First-principles data

[r²SCAN+rVV10] Ba2Sn3Sb6 [Pnma]: G-modulus = 22 GPa, Young's modulus E = 54 GPa
[r2SCAN] intermetallic Ti6AuSn [Pm-3]: G-modulus = 75 GPa, Young's modulus E = 189 GPa
[r²SCAN+rVV10] O4SeTe [Cc]: G-modulus = 26 GPa, Young's modulus E = 64 GPa
[r2SCAN] intermetallic Ir3Al [Imm2]: G-modulus = 145 GPa, Young's modulus E = 377 GPa
[PBEsol] O5PSb [C2/c]: G-modulus = 49 GPa, Young's modulus E = 124 GPa
[r²SCAN+U] MgMo2O2(PO4)2 [P1]: G-modulus = 47 GPa, Young's modulus E = 120 GPa
[r2SCAN] intermetallic Ti2NbBi [P4/mmm]: G-modulus = 62 GPa, Young's modulus E = 161 GPa
[r2SCAN] NaMg6GaO8 (sodium magnesium gallium oxide) [P4/mmm]: G-modulus = 120 GPa, Young's modulus E = 288 GPa
[r2SCAN] Rh3Zn2Sb (rhodium zinc antimonide) [P-3m1]: G-modulus = 51 GPa, Young's modulus E = 139 GPa
[r2SCAN] Mn14FeCo [P4/mmm]: G-modulus = 57 GPa, Young's modulus E = 136 GPa
[r²SCAN+rVV10] ClSbSe2Sn [C2/m]: G-modulus = 14 GPa, Young's modulus E = 36 GPa
[r²SCAN+rVV10] Mg3Ga2Se6 (magnesium gallium selenide) [C2]: G-modulus = 18 GPa, Young's modulus E = 48 GPa